Task: estimate the HSE06 result for a complex of boron incorporated on the gallium sublattice and a vacant gallium site in gallium nitride GaN (N↑ − N↓ equivalent to 1 μB at q = -2 and 0 μB at q = -3) (remark: the carrier changes its orbital on the way; from an extrapolated curve; such barriers missed their lab check, and real ones can be far lower).
Answer: classical capture barrier from the configuration-coordinate curves (hole capture at charge -3) 1.18 eV

Task: estimate the HISS result for magnesium incorporated on the gallium sublattice in monoclinic Ga₂O₃ (Ga site, CN = 6 (O), d_avg = 2.00 Å, M = 1 μB (q = 0), 0 μB (q = -1)) (remark: this level is far from its measurements; such barriers missed their lab check, and real ones can be far lower).
Answer: classical capture barrier from the configuration-coordinate curves (electron capture at charge 0) 0.97 eV and Marcus capture barrier (electron capture at charge 0) 1.08 eV

Task: estimate the HSE06 result for a complex of hydrogen in an interstitial position and oxygen in an interstitial position in Si (N↑ − N↓ equivalent to 0 μB at q = +1 and 1 μB at q = 0) (remark: one charge is never the lowest (negative U); from an extrapolated curve; such barriers missed their lab check, and real ones can be far lower).
Answer: classical capture barrier from the configuration-coordinate curves (electron capture at charge +1) 0.12 eV and classical capture barrier from the configuration-coordinate curves (hole capture at charge 0) 1.13 eV

Task: estimate the DD-r2SCAN result for hydrogen in an interstitial position in baddeleyite (ZrO₂) (total spin moment of 1 μB in the 0 charge state and 0 μB in the -1 charge state, with a metastable structure in the 0 charge state) (remark: one charge is never the lowest (negative U); the host also self-traps holes; such barriers missed their lab check, and real ones can be far lower).
Answer: classical capture barrier from the configuration-coordinate curves (hole capture at charge -1) 0.53 eV and Marcus capture barrier (hole capture at charge -1) 0.19 eV

Task: estimate the r2SCAN result for boron in an interstitial position in 4H-SiC (N↑ − N↓ equivalent to 1 μB at q = 0 and 0 μB at q = -1) (remark: one charge is never the lowest (negative U); such barriers missed their lab check, and real ones can be far lower).
Answer: classical capture barrier from the configuration-coordinate curves (electron capture at charge 0) 0.01 eV, Marcus capture barrier (electron capture at charge 0) 0.00 eV, classical capture barrier from the configuration-coordinate curves (hole capture at charge -1) 2.25 eV and Marcus capture barrier (hole capture at charge -1) 0.44 eV

Task: estimate the HISS result for germanium incorporated on the nitrogen sublattice in beta-Si₃N₄ (N site surrounded by 3 Si atoms averaging 1.73 Å away, m_tot(q = 0) = 1 μB, m_tot(q = -1) = 0 μB, q = -1 not in its ground-state configuration) (remark: one charge is never the lowest (negative U); such barriers missed their lab check, and real ones can be far lower).
Answer: classical capture barrier from the configuration-coordinate curves (electron capture at charge 0) 0.38 eV and Marcus capture barrier (electron capture at charge 0) 0.38 eV

Q: What does r2SCAN give for gallium incorporated on the phosphorus sublattice in indium phosphide InP (N↑ − N↓ equivalent to 1 μB at q = -1 and 0 μB at q = -2) (remark: such barriers missed their lab check, and real ones can be far lower)?
A: The classical capture barrier from the configuration-coordinate curves (electron capture at charge -1) is 0.00 eV, the Marcus capture barrier (electron capture at charge -1) is 0.00 eV and the Marcus capture barrier (hole capture at charge -2) is 0.52 eV.

Q: What does DD-r2SCAN give for arsenic incorporated on the oxygen sublattice in m-HfO₂ (O site surrounded by 3 Hf atoms averaging 2.08 Å away, m_tot(q = +2) = 1 μB, m_tot(q = +1) = 0 μB, q = +1 not in its ground-state configuration) (remark: it has rearranged away from the named sites; one charge is never the lowest (negative U); the host also self-traps holes; such barriers missed their lab check, and real ones can be far lower)?
A: The classical capture barrier from the configuration-coordinate curves (hole capture at charge +1) is 1.54 eV and the Marcus capture barrier (hole capture at charge +1) is 1.31 eV.

Task: estimate the r2SCAN result for platinum incorporated on the gallium sublattice in monoclinic indium gallium zinc oxide InGaZnO₄ (P2/m, no. 10) (ordered-cation model, N↑ − N↓ equivalent to 1 μB at q = +2 and 0 μB at q = +1) (remark: one charge would lose its carrier to a band; such barriers missed their lab check, and real ones can be far lower).
Answer: classical capture barrier from the configuration-coordinate curves (electron capture at charge +2) 0.40 eV and classical capture barrier from the configuration-coordinate curves (hole capture at charge +1) 0.28 eV

Task: estimate the r2SCAN result for Fe on Si's site in α-quartz SiO2 (P3221) (net spin 4 μB at charge 0 and 5 μB at charge -1, in a metastable form at charge -1) (remark: such barriers missed their lab check, and real ones can be far lower).
Answer: classical capture barrier from the configuration-coordinate curves (electron capture at charge 0) 1.91 eV, Marcus capture barrier (electron capture at charge 0) 2.34 eV and Marcus capture barrier (hole capture at charge -1) 0.18 eV

Task: estimate the HSE06 result for a vacant oxygen site in sinoite (Si₂N₂O) (N↑ − N↓ equivalent to 1 μB at q = +1 and 0 μB at q = 0) (remark: one charge is never the lowest (negative U); such barriers missed their lab check, and real ones can be far lower).
Answer: classical capture barrier from the configuration-coordinate curves (hole capture at charge 0) 0.03 eV and Marcus capture barrier (hole capture at charge 0) 0.05 eV

Task: estimate the HISS result for arsenic at a substitutional site in cubic C (Fd3̄m, no. 227) (N↑ − N↓ equivalent to 0 μB at q = +1 and 1 μB at q = 0) (remark: from an extrapolated curve; such barriers missed their lab check, and real ones can be far lower).
Answer: classical capture barrier from the configuration-coordinate curves (electron capture at charge +1) 0.07 eV

Task: estimate the DD-r2SCAN result for manganese incorporated on the hafnium sublattice in monoclinic ordered Hf₀.₅Zr₀.₅O₂ (Pc, no. 7) (N↑ − N↓ equivalent to 4 μB at q = -1 and 5 μB at q = -2) (remark: such barriers missed their lab check, and real ones can be far lower).
Answer: classical capture barrier from the configuration-coordinate curves (electron capture at charge -1) 0.56 eV and Marcus capture barrier (electron capture at charge -1) 0.59 eV

Q: What does DD-r2SCAN give for platinum incorporated on the gallium sublattice in CuAu-I ordered In₀.₅Ga₀.₅As (N↑ − N↓ equivalent to 1 μB at q = 0 and 0 μB at q = -1) (remark: from an extrapolated curve; such barriers missed their lab check, and real ones can be far lower)?
A: The classical capture barrier from the configuration-coordinate curves (hole capture at charge -1) is 0.29 eV.

Q: What does DD-r2SCAN give for lithium incorporated on the indium sublattice in bixbyite In₂O₃ (Ia3̄, no. 206) (In site, CN = 6 (O), d_avg = 2.19 Å, M = 1 μB (q = +1), 0 μB (q = 0)) (remark: the same atoms are lower as another defect; the carrier changes its orbital on the way; such barriers missed their lab check, and real ones can be far lower)?
A: The classical capture barrier from the configuration-coordinate curves (electron capture at charge +1) is 0.30 eV and the Marcus capture barrier (electron capture at charge +1) is 0.44 eV.

Q: What does HSE06 give for hafnium incorporated on the gallium sublattice in gallium arsenide GaAs (N↑ − N↓ equivalent to 0 μB at q = +1 and 1 μB at q = 0) (remark: such barriers missed their lab check, and real ones can be far lower)?
A: The classical capture barrier from the configuration-coordinate curves (electron capture at charge +1) is 0.00 eV and the Marcus capture barrier (electron capture at charge +1) is 0.00 eV.